Relaxed structures from a DFT study of these cases:
- W on Zn's site with added H near the interface of amorphous Al2O3 on amorphous InGaZn4O7
- W on Zn's site near the interface of amorphous Al2O3 on amorphous InGaZn4O7

They can include metastable forms and reference structures, such as a clean host or a free molecule. Learned potentials proposed many of the starting structures, and made any amorphous part.

A periodic cell (Al52Ga11In11O155WZn43), relaxed in r2SCAN:
273
Lattice="11 0 0 0 11 0 0 0 25.5228" pbc="T T T"
Al 3.631 1.364 0.05
Zn 3.573 4.407 0.058
Zn 0.553 1.331 0.215
O 5.525 3.907 0.176
O 8.563 7.755 0.177
Al 10.69 4.578 0.356
Zn 2.237 6.995 0.407
Zn 10.515 7.908 0.442
Zn 5.09 8.647 0.39
Ga 6.649 0.509 0.529
O 7.013 9.74 0.587
In 7.564 5.815 0.674
O 3.213 8.863 0.801
Zn 8.607 2.32 1.435
O 2.981 5.606 1.442
O 6.003 7.201 1.433
O 3.942 1.884 1.706
O 10.405 1.555 1.823
O 6.869 1.376 2.132
O 7.737 3.995 2.063
O 10.84 4.471 2.143
O 0.868 7.605 2.071
In 7.731 8.451 2.128
In 5.68 3.202 2.286
Zn 4.451 6.523 2.386
Zn 1.341 5.694 2.581
O 8.691 6.599 2.566
Zn 2.345 8.908 2.638
Zn 10.688 10.889 2.788
Ga 3.021 0.955 3.041
O 9.518 9.351 2.955
O 1.642 10.685 3.005
Zn 0.303 2.772 3.164
O 4.829 4.876 3.327
Zn 10.453 7.656 3.491
O 3.772 7.908 3.618
In 8.901 4.815 3.651
O 6.93 9.59 3.651
O 2.129 2.43 3.792
O 4.381 10.976 3.79
Zn 6.287 0.632 3.857
O 5.464 2.515 4.375
O 1.914 5.465 4.445
Zn 5.24 8.959 4.43
Ga 8.619 10.01 4.609
O 10.146 3.351 4.694
In 3.381 3.84 4.682
O 10.239 0.162 4.772
Zn 5.689 5.756 4.829
O 0.885 8.354 4.803
O 9.912 6.301 5.042
Zn 2.572 7.296 5.059
Zn 0.961 10.296 5.199
O 7.516 5.022 5.277
O 7.643 0.439 5.362
O 6.297 7.39 5.559
Zn 4.253 0.524 5.663
In 0.331 4.813 5.739
O 8.86 8.635 5.824
Zn 9.373 1.599 5.879
Ga 8.063 6.854 5.922
O 2.398 0.232 6.122
O 4.619 4.661 6.102
In 6.396 3.252 6.188
O 5.03 9.768 6.189
O 1.803 3.578 6.602
In 10.71 7.913 6.552
O 3.208 7.745 6.818
Zn 1.454 1.641 6.944
Zn 6.6 10.806 6.903
O 5.354 1.464 6.992
O 8.152 2.499 7.138
Zn 5.282 8.159 7.225
O 0.512 6.149 7.429
O 0.709 9.501 7.367
Zn 2.761 9.62 7.373
O 10.634 1.5 7.527
O 8.663 6.844 7.742
Zn 4.646 5.134 7.983
Zn 2.291 6.783 8.187
O 6.19 4.03 8.259
O 6.698 9.638 8.438
Zn 4.175 1.173 8.498
Zn 9.665 2.88 8.536
Ga 1.957 3.814 8.476
O 5.563 6.782 8.526
Zn 10.907 10.824 8.507
O 2.468 2.052 8.732
Zn 6.979 2.326 8.766
Zn 7.253 5.605 8.889
Zn 10.184 5.692 8.928
O 3.798 10.295 8.894
O 3.052 5.139 9.06
In 8.268 8.478 9.109
O 0.369 3.955 9.388
O 8.739 4.449 9.397
O 9.44 10.105 9.654
O 5.626 1.38 9.849
O 2.338 7.687 9.838
O 8.53 2.022 10.076
Zn 5.688 10.277 10.076
O 1.053 10.906 10.073
O 10.4 7.086 10.261
O 7.47 7.089 10.447
Zn 5.448 7.357 10.356
In 2.759 9.589 10.611
Ga 8.572 0.361 10.833
In 1.938 1.666 10.798
Ga 1.052 7.216 11.037
O 3.503 3.167 11.115
Ga 5.218 2.545 11.202
Ga 8.375 3.602 11.174
Zn 3.423 5.097 11.219
Zn 0.34 4.405 11.342
O 4.717 8.935 11.256
Zn 10.759 9.911 11.3
O 7.144 10.434 11.392
O 6.547 3.834 11.456
Zn 8.954 6.94 11.732
O 2.93 0.211 11.935
O 9.538 4.899 11.87
O 4.89 6.196 11.87
O 1.67 5.738 12.036
O 1.152 8.772 11.999
O 9.852 0.382 12.148
O 0.722 2.689 12.134
O 9.374 8.645 12.65
Zn 6.436 5.399 12.701
O 5.223 1.438 12.766
O 8.525 2.523 12.951
Zn 4.729 7.891 12.961
Zn 7.74 9.606 13.006
Ga 10.275 1.929 13.121
Al 3.864 0.393 13.335
O 7.981 6.252 13.62
Zn 0.021 8.61 13.655
Zn 9.634 5.247 13.809
O 3.026 7.501 13.866
Al 1.999 6.034 13.977
Zn 1.681 2.794 14.09
O 6.399 8.453 14.097
W 4.99 2.857 14.161
O 2.808 4.427 14.203
O 0.211 6.697 14.176
Ga 7.305 1.985 14.272
O 0.404 1.248 14.36
O 3.392 1.712 14.388
O 10.608 3.767 14.416
O 5.934 4.462 14.379
O 4.204 9.968 14.357
O 7.265 10.83 14.63
O 1.276 9.605 14.835
Al 7.617 7.391 14.952
Al 2.87 8.85 14.969
Al 5.805 9.871 15.263
Al 0.446 0.015 15.545
O 9.099 7.867 15.833
O 8.188 1.853 15.929
O 1.783 5.981 15.926
Al 0.191 6.765 15.993
O 9.803 10.409 15.977
Al 8.229 0.142 16.113
O 4.567 3.277 16.117
Al 10.863 3.871 16.126
Al 2.977 4.501 16.093
Al 5.938 4.993 16.111
O 4.342 5.769 16.072
O 6.824 6.529 16.242
O 1.565 3.274 16.258
O 5.362 0.204 16.577
O 10.133 5.494 16.596
O 3.216 8.398 16.621
O 6.393 8.979 16.698
O 7.451 4.245 16.93
Al 9.807 8.963 17
O 0.969 0.564 17.054
Al 4.894 1.824 17.119
O 0.392 8.191 17.079
O 9.983 3.023 17.321
Al 1.667 2.032 17.532
Al 8.091 2.642 17.539
Al 3.56 6.503 17.488
Al 8.629 5.41 17.581
Al 6.46 7.525 17.814
O 7.768 10.94 17.81
O 3.341 1.569 17.943
O 3.089 4.742 17.93
Al 1.963 8.664 17.86
Al 6.094 10.276 18.01
O 6.231 2.413 18.177
O 5.091 6.559 18.464
O 7.826 6.644 18.578
O 2.462 7.215 18.67
O 9.556 9.436 18.694
O 2.261 10.059 18.855
O 1.171 2.935 18.968
O 8.866 1.906 19.066
Al 10.273 3.108 19.135
O 9.175 4.588 19.136
O 5.973 8.843 19.09
Al 8.983 0.145 19.269
O 5.13 0.187 19.344
Al 3.362 0.382 19.266
Al 2.542 4.191 19.494
Al 5.79 3.112 19.725
O 3.991 3.122 20.108
O 6.492 4.71 20.075
O 1.157 5.305 20.079
Al 5.223 5.939 20.113
Al 10.046 8.511 20.096
Al 8.199 5.65 20.184
O 0.771 8.424 20.172
O 10.709 0.267 20.29
Al 2.046 6.969 20.367
Al 1.22 10.162 20.443
O 9.373 7.002 20.497
Al 5.054 8.653 20.596
O 7.794 10.822 20.584
O 3.595 5.591 20.652
O 2.481 0.44 20.809
Al 6.143 0.362 20.896
O 10.562 3.048 20.964
O 3.331 8.347 21.009
O 5.956 2.091 21.157
O 5.883 7.173 21.209
Al 0.599 4.383 21.446
Al 10.77 1.445 21.692
O 9.554 9.202 21.67
O 5.32 9.999 21.673
Al 4.298 2.644 21.853
O 2.212 3.774 22.055
O 8.38 5.569 22.051
O 1.849 6.645 22.163
Al 9.05 7.31 22.22
Al 8.435 10.496 22.253
O 0.981 10.081 22.383
O 9.259 1.145 22.547
Al 3.305 5.342 22.529
Al 2.379 0.335 22.603
O 3.999 1.159 22.775
O 4.74 4.099 22.817
Al 2.993 8.08 22.779
O 1.095 1.629 22.948
O 6.857 0.334 23.003
O 10.8 4.827 22.978
O 7.649 7.963 23.017
Al 5.994 7.232 23.105
O 4.231 6.835 23.178
O 10.457 7.506 23.302
O 7.565 3.39 23.404
Al 8.969 4.59 23.356
Al 10.641 9.324 23.396
Al 5.088 10.574 23.404
O 3.281 9.857 23.507
Al 7.915 1.673 23.567
Al 0.837 6.362 23.684
Al 1.668 3.271 23.788
O 8.985 9.961 23.919
Al 6.054 4.228 24.013
O 2.292 5.098 24.102
O 5.766 8.877 24.108
O 6.556 5.891 24.218
O 1.954 7.876 24.249
Al 7.715 8.903 24.572
O 3.058 2.751 24.75
Al 2.134 9.585 25.029
O 5.058 0.422 25.097
O 0.418 3.164 25.118
O 9.081 4.73 25.138
O 0.311 9.551 25.108
O 8.018 1.487 25.291
O 0.346 6.146 25.439
O 2.184 0.341 25.495

A periodic cell (Al52Ga11In11O155WZn43, charge +4), relaxed in HSE06:
273
Lattice="11 0 0 0 11 0 0 0 25.5228" pbc="T T T"
O 2.166 0.311 0.006
Zn 3.555 4.389 0.024
Al 3.601 1.341 0.051
Zn 0.546 1.334 0.159
O 5.511 3.901 0.16
O 8.544 7.741 0.185
Zn 10.507 7.893 0.348
Al 10.694 4.576 0.355
Zn 2.238 6.969 0.384
Zn 5.1 8.636 0.376
Ga 6.646 0.497 0.481
In 7.554 5.822 0.635
O 6.998 9.728 0.583
O 3.218 8.838 0.778
Zn 8.6 2.335 1.379
O 2.999 5.591 1.438
O 6.029 7.188 1.451
O 3.898 1.877 1.72
O 10.415 1.585 1.815
O 6.841 1.379 2.087
O 7.746 4.017 2.063
O 0.901 7.581 2.089
In 7.74 8.454 2.111
In 5.685 3.2 2.2
O 10.857 4.475 2.16
Zn 4.458 6.512 2.368
Zn 1.38 5.689 2.585
O 8.741 6.648 2.635
Zn 2.373 8.89 2.581
Zn 10.657 10.907 2.718
O 9.505 9.385 2.951
O 1.643 10.674 3.019
Ga 3.031 0.951 3.065
Zn 0.324 2.774 3.157
O 4.85 4.86 3.332
Zn 10.44 7.667 3.425
In 8.955 4.824 3.619
O 3.784 7.891 3.63
O 6.937 9.591 3.647
Zn 6.243 0.562 3.761
O 2.128 2.375 3.945
O 4.34 10.96 3.878
O 5.388 2.472 4.274
Zn 5.263 8.929 4.411
O 1.972 5.41 4.489
In 3.47 3.825 4.638
Ga 8.625 10.034 4.59
O 10.206 3.366 4.739
O 10.259 0.174 4.764
Zn 5.767 5.691 4.802
O 0.886 8.343 4.81
Zn 2.573 7.298 5.05
Zn 1.03 10.284 4.977
O 9.918 6.287 5.107
O 7.556 4.95 5.242
O 7.631 0.489 5.341
O 6.315 7.319 5.569
Zn 4.2 0.396 5.777
Zn 9.343 1.615 5.827
In 0.385 4.822 5.766
O 8.843 8.667 5.818
In 6.431 3.091 5.935
Ga 8.1 6.847 5.889
O 2.306 0.163 6.188
O 4.775 4.497 6.159
O 5.117 9.708 6.201
Zn 1.296 1.704 6.525
In 10.696 7.912 6.496
O 1.798 3.539 6.748
O 3.177 7.7 6.855
Zn 6.602 10.784 6.892
O 5.321 1.481 7.075
O 8.058 2.586 7.102
Zn 5.171 8.039 7.14
O 0.529 6.156 7.434
O 10.628 1.508 7.482
Zn 2.612 9.573 7.464
O 0.669 9.272 7.615
O 8.668 6.929 7.728
Zn 4.667 5.08 7.981
Zn 2.236 6.789 8.248
Zn 9.648 2.908 8.449
Zn 10.952 10.827 8.449
O 5.588 6.767 8.539
Zn 4.104 1.116 8.641
Zn 6.857 2.181 8.591
Ga 1.932 3.698 8.607
O 6.796 9.93 8.602
O 3.797 10.224 8.849
Zn 7.244 5.727 8.945
Zn 10.24 5.776 8.915
In 8.298 8.611 8.945
O 5.888 3.963 9.011
O 3.045 5.096 9.081
O 8.744 4.575 9.216
O 2.667 2.213 9.354
O 0.321 3.952 9.434
O 9.458 10.175 9.638
O 8.483 2.127 9.942
O 5.581 1.471 9.989
O 2.565 7.518 10.04
O 1.192 10.706 9.988
O 10.508 7.085 10.332
Zn 5.63 7.545 10.341
Zn 5.87 10.495 10.287
O 7.594 7.271 10.402
In 2.924 9.592 10.64
Ga 5.492 3.178 10.655
Ga 8.703 0.523 10.794
Ga 8.498 3.754 10.92
Zn 3.434 5.789 10.92
In 1.647 1.402 11.006
Ga 1.099 7.281 11.144
Zn 10.749 9.853 11.193
O 4.886 9.062 11.3
Zn 0.48 4.405 11.354
O 6.836 4.029 11.544
O 7.298 10.764 11.617
O 10.307 0.755 11.672
Zn 9.034 7.061 11.712
O 9.654 4.833 11.841
O 5.015 6.343 11.844
O 3.203 0.307 11.936
O 1.25 8.864 12.014
O 4.26 3.476 12.068
O 1.75 5.774 12.108
O 0.894 2.778 12.313
O 9.483 8.83 12.567
Zn 6.552 5.519 12.702
O 8.439 2.295 12.919
Zn 4.765 7.962 12.991
Zn 7.752 9.547 12.992
Ga 10.225 2.008 13.087
Al 4.019 0.472 13.436
O 5.481 1.624 13.601
O 8.076 6.354 13.582
Zn 0.083 8.708 13.649
Zn 9.671 5.252 13.758
W 4.383 3.308 13.876
O 3.051 7.537 13.89
Al 1.951 6.139 13.964
Ga 7.28 1.607 14.09
O 0.171 6.764 14.101
O 6.43 8.45 14.098
O 3.191 1.836 14.204
O 2.957 4.443 14.186
O 0.146 1.075 14.326
Zn 1.406 2.583 14.294
O 5.85 4.375 14.251
O 10.534 3.695 14.413
O 4.223 9.995 14.412
O 7.295 10.751 14.635
O 1.286 9.616 14.894
Al 7.63 7.385 14.994
Al 2.878 8.869 15.026
Al 5.826 9.831 15.309
Al 0.348 10.956 15.598
O 1.654 5.882 15.777
O 9.163 7.787 15.831
O 7.851 1.834 15.87
O 4.625 3.15 15.938
Al 0.059 6.788 15.938
O 9.719 10.366 16.045
Al 10.771 3.851 16.136
Al 5.907 4.909 16.082
O 4.282 5.671 16.094
Al 8.163 0.138 16.184
O 1.525 3.261 16.212
Al 2.856 4.544 16.215
O 6.718 6.501 16.165
O 5.376 0.171 16.573
O 10.09 5.454 16.555
O 3.209 8.323 16.647
O 6.535 8.976 16.698
O 7.416 4.242 16.898
O 0.923 0.619 17.016
Al 4.886 1.799 17.112
O 0.375 8.158 17.072
Al 9.769 8.913 17.056
O 9.868 2.958 17.267
Al 7.989 2.614 17.529
Al 3.622 6.509 17.55
Al 1.651 2.031 17.559
Al 8.619 5.352 17.592
Al 6.468 7.497 17.812
O 3.325 1.56 17.913
Al 1.93 8.616 17.905
O 7.732 10.996 17.866
O 3.029 4.742 17.957
Al 6.093 10.274 18.053
O 6.171 2.45 18.166
O 5.135 6.488 18.461
O 7.85 6.636 18.517
O 2.475 7.179 18.686
O 9.5 9.425 18.71
O 2.241 10.066 18.809
O 1.11 2.97 18.921
O 5.888 8.808 19.044
O 8.803 1.917 19.073
Al 10.219 3.077 19.134
O 9.173 4.577 19.125
O 5.123 0.191 19.341
Al 8.961 0.157 19.311
Al 3.356 0.369 19.258
Al 2.526 4.204 19.558
Al 5.767 3.113 19.743
O 3.968 3.114 20.1
O 6.499 4.703 20.078
O 1.137 5.305 20.095
Al 5.229 5.923 20.142
O 0.755 8.426 20.101
Al 10.022 8.508 20.106
Al 8.2 5.631 20.192
O 10.677 0.269 20.263
Al 2.03 6.96 20.38
Al 1.193 10.165 20.419
O 9.329 7.009 20.491
O 3.588 5.576 20.643
Al 5.022 8.646 20.596
O 7.764 10.796 20.594
O 2.45 0.441 20.776
Al 6.128 0.364 20.937
O 10.55 3.026 20.952
O 3.303 8.335 20.998
O 5.93 2.094 21.161
O 5.874 7.179 21.199
Al 0.572 4.367 21.447
Al 10.755 1.427 21.691
O 9.553 9.194 21.677
O 5.287 9.99 21.664
Al 4.267 2.637 21.854
O 2.2 3.763 22.031
O 8.391 5.549 22.049
O 1.839 6.638 22.16
Al 9.036 7.291 22.224
O 0.959 10.083 22.342
Al 8.415 10.477 22.258
O 9.242 1.124 22.534
Al 3.292 5.335 22.525
Al 2.359 0.324 22.576
O 3.974 1.142 22.755
O 4.721 4.09 22.814
Al 2.982 8.07 22.773
O 1.078 1.619 22.944
O 6.83 0.333 22.982
O 10.794 4.806 22.984
O 7.638 7.944 23.017
Al 5.98 7.23 23.098
O 4.221 6.827 23.161
O 10.445 7.493 23.303
O 7.561 3.387 23.407
Al 8.967 4.577 23.363
Al 10.626 9.318 23.366
Al 5.054 10.566 23.396
Al 7.899 1.668 23.539
O 3.253 9.851 23.495
Al 0.83 6.347 23.672
Al 1.652 3.263 23.773
O 8.966 9.946 23.916
Al 6.046 4.221 23.993
O 2.283 5.083 24.088
O 5.757 8.872 24.095
O 6.538 5.882 24.215
O 1.945 7.862 24.238
Al 7.698 8.889 24.562
O 3.028 2.725 24.749
Al 2.124 9.571 25.012
O 5.036 0.415 25.093
O 0.409 3.168 25.113
O 9.078 4.727 25.15
O 0.301 9.542 25.077
O 8.011 1.475 25.262
O 0.351 6.138 25.438

A periodic cell (Al52Ga11In11O155WZn43, charge +4), relaxed in HSE06:
273
Lattice="11 0 0 0 11 0 0 0 25.5228" pbc="T T T"
O 2.167 0.302 0.014
Zn 3.547 4.381 0.036
Al 3.602 1.33 0.07
Zn 0.54 1.317 0.168
O 5.506 3.897 0.176
O 8.542 7.732 0.192
Zn 10.506 7.888 0.337
Al 10.689 4.564 0.353
Zn 2.234 6.968 0.398
Zn 5.103 8.638 0.376
Ga 6.652 0.495 0.484
In 7.545 5.816 0.637
O 7.005 9.726 0.581
O 3.227 8.837 0.792
Zn 8.6 2.336 1.387
O 2.994 5.584 1.447
O 6.029 7.182 1.461
O 3.879 1.866 1.744
O 10.413 1.577 1.827
O 6.839 1.382 2.092
O 7.735 4.02 2.072
O 0.909 7.578 2.064
In 7.738 8.453 2.112
In 5.67 3.191 2.211
O 10.85 4.468 2.162
Zn 4.453 6.508 2.373
Zn 1.371 5.684 2.585
Zn 2.365 8.89 2.595
O 8.757 6.66 2.667
Zn 10.674 10.907 2.755
O 9.493 9.397 2.948
Ga 3.015 0.931 3.092
O 1.637 10.657 3.065
Zn 0.318 2.771 3.159
O 4.829 4.848 3.34
Zn 10.437 7.678 3.386
In 8.95 4.818 3.623
O 3.775 7.877 3.644
O 6.927 9.583 3.65
Zn 6.245 0.551 3.754
O 4.351 10.939 3.87
O 2.11 2.361 3.98
O 5.362 2.457 4.287
Zn 5.244 8.938 4.41
O 1.952 5.395 4.492
Ga 8.611 10.026 4.592
O 10.193 3.354 4.741
In 3.454 3.82 4.654
O 10.24 0.161 4.779
Zn 5.74 5.681 4.805
O 0.852 8.287 4.765
Zn 2.548 7.282 5.047
Zn 0.979 10.23 5.093
O 7.529 4.933 5.233
O 9.884 6.245 5.151
O 7.615 0.486 5.347
O 6.289 7.307 5.564
Zn 4.224 0.414 5.761
Zn 9.326 1.622 5.809
In 0.37 4.817 5.78
O 8.812 8.648 5.812
In 6.425 3.087 5.929
Ga 8.072 6.829 5.881
O 2.344 0.205 6.165
O 4.764 4.486 6.18
O 5.112 9.706 6.218
Zn 1.303 1.733 6.444
In 10.666 7.877 6.472
O 1.793 3.563 6.753
O 3.135 7.699 6.861
Zn 6.591 10.788 6.91
O 5.318 1.49 7.094
O 8.031 2.576 7.117
Zn 5.124 8.01 7.109
O 0.64 9.426 7.318
O 10.634 1.558 7.435
Zn 2.609 9.597 7.438
O 0.527 6.177 7.454
O 8.631 6.922 7.724
Zn 4.662 5.038 8.014
Zn 2.263 6.747 8.275
Zn 10.919 10.85 8.343
Zn 9.63 2.926 8.408
O 5.565 6.767 8.525
Zn 4.086 1.095 8.629
Zn 6.812 2.18 8.602
Ga 1.9 3.68 8.617
O 6.785 10.021 8.663
Zn 7.22 5.739 8.935
Zn 10.239 5.798 8.934
In 8.194 8.588 8.913
O 3.76 10.212 8.854
O 5.891 3.968 9.085
O 3.042 5.046 9.114
O 8.727 4.588 9.171
O 2.609 2.159 9.318
O 0.292 3.964 9.439
O 9.439 10.129 9.523
O 8.508 2.122 9.939
O 1.125 10.614 9.877
O 5.533 1.466 10.008
O 2.564 7.465 10.065
Zn 5.589 7.529 10.335
O 10.524 7.104 10.352
O 7.578 7.253 10.411
Zn 5.844 10.528 10.386
In 2.893 9.542 10.623
Ga 8.698 0.452 10.661
Ga 5.469 3.153 10.72
Ga 8.471 3.785 10.849
In 1.559 1.322 10.908
Zn 3.419 5.659 11.004
Zn 10.708 9.672 11.039
Ga 1.12 7.21 11.195
O 4.867 9.063 11.292
Zn 0.421 4.406 11.383
O 10.263 0.584 11.646
O 6.852 3.939 11.622
O 7.33 10.841 11.639
O 9.589 4.869 11.817
O 5.002 6.346 11.825
Zn 9.024 6.972 11.758
O 1.245 8.836 11.988
O 2.848 0.148 12.058
O 4.186 3.472 12.066
O 0.818 2.721 12.222
O 1.725 5.713 12.156
O 9.475 8.792 12.535
Zn 6.465 5.485 12.724
Ga 10.32 1.814 12.988
Zn 4.793 7.98 12.998
Zn 7.782 9.583 12.982
O 8.669 2.542 13.157
O 8.041 6.237 13.629
Zn 0.108 8.777 13.587
O 5.717 1.889 13.672
Al 2.956 0.04 13.771
Zn 9.26 4.719 13.758
W 4.433 3.148 13.874
O 3.128 7.426 13.953
Al 1.977 6.041 14.056
O 6.485 8.495 14.06
O 3.183 1.739 14.204
Ga 7.445 1.685 14.166
Zn 1.42 2.857 14.24
O 2.932 4.381 14.232
O 0.418 7.031 14.218
O 0.308 1.161 14.327
O 5.73 4.458 14.278
O 10.803 4.033 14.51
O 4.199 9.909 14.452
O 7.361 10.815 14.642
O 1.674 9.978 14.713
Al 7.643 7.394 14.97
Al 2.979 8.718 15.107
Al 5.831 9.921 15.265
Al 0.44 0.057 15.628
O 9.126 7.906 15.803
O 8.01 1.863 15.929
O 1.568 5.709 15.898
Al 0.105 6.869 15.942
O 4.538 3.151 15.971
Al 5.912 4.994 16.042
O 9.812 10.425 15.966
O 4.273 5.691 16.134
Al 8.232 0.161 16.198
Al 0.044 4.171 16.248
Al 2.994 4.41 16.242
O 6.707 6.572 16.169
O 1.625 3.193 16.271
O 5.427 0.254 16.544
O 10.108 5.667 16.701
O 3.182 8.247 16.732
O 6.382 8.997 16.68
O 7.453 4.307 16.816
O 0.448 8.321 16.954
Al 9.801 8.984 17.014
O 0.926 0.583 17.125
Al 4.915 1.835 17.146
O 10.004 3.193 17.253
Al 8.108 2.737 17.502
Al 1.677 2.017 17.603
Al 8.619 5.411 17.615
Al 3.579 6.457 17.596
Al 6.422 7.531 17.813
O 7.78 10.886 17.845
O 3.355 1.548 17.945
O 3.09 4.687 18.007
Al 1.92 8.605 17.989
Al 6.095 10.279 18.019
O 6.234 2.508 18.16
O 5.091 6.54 18.503
O 7.791 6.651 18.549
O 2.394 7.11 18.7
O 9.575 9.423 18.693
O 8.931 1.879 18.922
O 2.311 10.051 18.854
O 1.154 2.949 18.98
Al 10.268 3.122 19.112
O 9.079 4.542 19.143
O 5.91 8.841 19.065
Al 9.015 0.142 19.283
O 5.17 0.229 19.323
Al 3.397 0.377 19.29
Al 2.537 4.171 19.601
Al 5.785 3.117 19.746
O 3.99 3.087 20.139
O 6.47 4.714 20.106
O 1.12 5.284 20.109
O 0.771 8.431 20.073
Al 10.037 8.495 20.1
Al 8.156 5.644 20.205
Al 5.207 5.931 20.158
O 10.706 0.261 20.283
Al 2.023 6.925 20.403
Al 1.22 10.165 20.437
O 9.342 6.993 20.487
Al 5.032 8.644 20.598
O 7.816 10.829 20.582
O 3.573 5.558 20.668
O 2.477 0.442 20.8
Al 6.167 0.358 20.912
O 10.527 3.032 20.948
O 3.313 8.312 21.003
O 5.979 2.088 21.164
O 5.874 7.179 21.214
Al 0.551 4.362 21.465
O 5.299 10.005 21.649
Al 10.764 1.437 21.687
O 9.562 9.183 21.67
Al 4.328 2.61 21.871
O 2.174 3.768 22.046
O 8.374 5.559 22.058
O 1.83 6.634 22.176
Al 9.041 7.291 22.223
O 0.986 10.054 22.348
Al 8.444 10.485 22.254
O 9.26 1.129 22.547
Al 3.285 5.317 22.544
Al 2.376 0.316 22.591
O 3.998 1.132 22.774
O 4.718 4.072 22.833
Al 2.986 8.06 22.781
O 1.086 1.604 22.947
O 6.852 0.32 22.986
O 10.772 4.811 22.996
O 7.644 7.938 23.023
Al 5.983 7.223 23.104
O 4.221 6.811 23.173
O 10.447 7.49 23.31
O 7.556 3.382 23.416
Al 8.951 4.583 23.37
Al 10.643 9.31 23.369
Al 5.069 10.567 23.392
Al 7.91 1.664 23.546
O 3.268 9.842 23.503
Al 0.826 6.337 23.684
Al 1.657 3.246 23.781
O 8.983 9.938 23.912
Al 6.043 4.213 24.009
O 2.278 5.071 24.104
O 5.761 8.869 24.094
O 6.537 5.874 24.224
O 1.951 7.854 24.251
Al 7.707 8.888 24.559
O 3.029 2.712 24.764
Al 2.133 9.562 25.02
O 5.042 0.413 25.103
O 0.405 3.153 25.114
O 0.309 9.539 25.08
O 9.068 4.717 25.16
O 8.02 1.473 25.27
O 0.343 6.127 25.442
